Calculated properties

According to rSCAN, NbTeS (P2/m) (remark: doubtful: it includes the strain energy of another functional's geometry) has an E_mix (ref. NbTe2 and NbS2, both P-3m1) of -8.019 meV/atom.